HISS gives near-interface V_Si in a SiO<sub>2</sub>/Si<sub>0.5</sub>Ge<sub>0.5</sub>(001) stack (Si<sub>0.5</sub>Ge<sub>0.5</sub> strained to Si) (0.6 Å deep in the a-SiO<sub>2</sub> layer measured from interface 1, bonded to 1 Ge, 2 O and 1 Si) (remark: one site in one model; its rebonding leaves an atom further out short of a bond; not converged with the cell's size; the same calculation in HSE06 missed its lab check) a (0/-1) charge transition level above the VBM of Si<sub>0.5</sub>Ge<sub>0.5</sub> of 0.17 eV and a (-1/-2) charge transition level above the VBM of Si<sub>0.5</sub>Ge<sub>0.5</sub> of 0.91 eV.